Crystal  Case  Functional  Remark  log10(net TOF / s⁻¹) at 250 °C, without competing reactions  log10(net TOF / s⁻¹) at 400 °C, without competing reactions  log10(net TOF / s⁻¹) at 550 °C, without competing reactions
a-SiO2 slab with 4.1 surface OH per nm²  reaction MoF6 → MoF5* + F* at a full inhibitor layer of ethanol (bound by EtOH + OH* → C2H5O* + H2O; 3.4 per nm²), 1.45 nm² periodic slab, gas held at 10 Pa  transition-state theory on r2SCAN+rVV10  not checked against measurements; one patch of a glass that a learned potential made; the product can fall back, so it assumes a further step that takes 1 s; the slab has a lower form; with estimated vibrations  -13.1  -13.1  -13.2